Calculated properties

* wurtzite GaN (P63mc), Fe on Ga's site next to Mg on Ga's site, charge -1, spin 5/2, about Cs symmetry, nucleus: N with 2 Ga at 1.91 Å, 1 Fe at 1.92 Å and 1 Mg at 2.04 Å, 1.92 Å from the atom with the most spin: r2SCAN on HSE06 geometries (remark: in a test radical the isotropic part was over 25% off the all-electron value) isotropic part of the nitrogen-14 hyperfine tensor 6.63 MHz, ¹⁴N anisotropic hyperfine constant b (A∥ = a + 2b) 0.85 MHz